At the G0W0 from r2SCAN level, FO3SeY3 (R-3m) shows a calculated band gap by G0W0 of 4.11 eV.

At the the study of doping limits (r2SCAN+rVV10, against HSE06's band edges) level, SrCaTeSe (P4/nmm) shows a n-type doping limit below the conduction-band bottom of -1.27 eV, a p-type doping limit above the valence-band top of -0.50 eV and a higher doping limit of -0.50 eV.

According to r2SCAN, NiPt2Sb3 (P63/mmc) has a formation energy of -0.38 eV per atom.

At the r2SCAN level, the (001) surface of BaW24Al4Ge2B24 (P-42m) shows a surface energy of 0.61 J/m².